Simulation summary

With GGA-PBE, we obtain for Al1 As2 In3 P2 (Pm, No. 6) a calculated band gap of 0.23 eV.
Calculations on AlGaZnO4 (Imma) with GGA-PBE yield a calculated band gap of 3.29 eV.